r2SCAN meta-GGA run on Ir2NdGe2 (space group P4/nmm, #129) finished: ε_2^inter(0.5 eV) = 40, ε_2^inter(0.75 eV) = 30, ε_2^inter(1 eV) = 40, ε_2^inter(1.25 eV) = 26, ε_2^inter(1.5 eV) = 25, ε_2^inter(2 eV) = 17
r²SCAN+rVV10 run on Sn5Te7 (space group P-3m1, #164) finished: B_0 = 34 GPa
r2SCAN meta-GGA run on LaCuW2O8 (space group P-1) finished: ΔE_hull = 26 meV atom⁻¹, energy of cohesion = 6.33 eV atom⁻¹, crystallographic density D_x = 6.93 g/cm³, ΔE_f with SOC = -2.445 eV atom⁻¹
r2SCAN meta-GGA run on VLiK2O4 (space group C2/m, #12) finished: hydrostatic pressure coefficient of the energy gap = 16.2 meV/GPa, computed hydrostatic deformation potential of the gap (dE_g/dlnV) = -0.64 eV, computed V(∂E_g^dir/∂V) = -0.63 eV, bulk modulus −V(∂P/∂V) = 39.9 GPa
r2SCAN meta-GGA run on Ga4Pt3RhCa2 (space group P-4m2, #115) finished: Ca 3d projected DOS at the Fermi level (states/eV per Ca atom) = 0.27, Rh 4d projected DOS at the Fermi level (states/eV per Rh atom) = 0.29, Pt 5d projected DOS at the Fermi level (states/eV per Pt atom) = 0.20, Ga 4s projected DOS at the Fermi level (states/eV per Ga atom) = 0.065, Ga 4p projected DOS at the Fermi level (states/eV per Ga atom) = 0.39
r2SCAN meta-GGA run on Sn3MgBa (space group I4mm, #107) finished: main component V_zz of the EFG tensor at Ba = -1.58 ×10²¹ V/m², quadrupole asymmetry parameter for barium = 0.00, Ba quadrupolar coupling magnitude = 9.02 MHz, highest ν_NQR(Ba) = 4.51 MHz, main component V_zz of the EFG tensor at Mg = -0.29 ×10²¹ V/m², quadrupole asymmetry parameter for magnesium = 0.00
r2SCAN meta-GGA run on Al5Mg7Ca (space group Imm2, #44) finished: reflectance at 450 nm = 80 %, reflectance at 550 nm = 80 %, reflectance at 633 nm = 80 %, reflectance at 650 nm = 80 %
r2SCAN meta-GGA run on ZnBa8Ge2 (space group C2/m, #12) (remark: metallic, and in good metals electrons carry most of the heat) finished: B/G = 1.58, speed of longitudinal sound waves = 2.48 km s⁻¹, shear sound velocity = 1.46 km s⁻¹, average sound velocity = 1.61 km s⁻¹, Debye temperature = 137 K, minimum lattice thermal conductivity κ_min = 0.24 W/m-K